Calculated properties

TiLiB (Cmcm) by r2SCAN -> V/N 13.4 A^3/atom
B4 MgSe, +1% (0001) biaxial strain by PBEsol -> calculated bandgap energy 2.40 eV; vs experiment: unstrained MgSe (zincblende, F-43m): band gap 4.0 eV
Hf2CuNi3Al2 (P-4m2) by PBEsol (remark: without LO-TO splitting) -> maximum zone-center phonon frequency (no LO-TO splitting) 298 1/cm
MgHgBe2Te4 (P3m1) by rMGGAC -> direction-averaged hole mass mh (harmonic mean) 0.385 m_0
CoCuAl2 (Imm2) by PBEsol -> bulk modulus B0 159 GPa
LaCuAlSi2 (I4mm) by PBEsol -> lowest zone-center optical phonon frequency (negative if imaginary) 88.20 1/cm, ρab (phonon-limited, 300 K) 13.38 micro-ohm cm, c-axis ρe-ph at 300 K 40.25 micro-ohm cm, electron-phonon mass enhancement parameter λ 0.361, electronic MFP λe (T = 300 K) 10.90 nm
BaSrPtI (P21/m) by HSE12 -> V/N 35.8 A^3/atom
MgHg5ZnTe7 (R3m) by HSE06 -> calculated Eg^dir 0.403 eV